Computed values

With r2SCAN on HSE06 geometries, we obtain for substitutional Sn on the Hf site paired with substitutional La on the Hf site (SnHf–LaHf) in baddeleyite-type HfO₂ (charge 0, spin 1/2, about C1 symmetry, nucleus: O with 1 O at 2.14 Å and 3 Hf at 2.16 to 2.18 Å, with the most spin) (remark: in a test radical the isotropic part was over 25% off the all-electron value) a ¹⁷O isotropic hyperfine coupling constant of -92.5 MHz and an anisotropic ¹⁷O hyperfine coupling constant b (A∥ = a + 2b) of -88.1 MHz.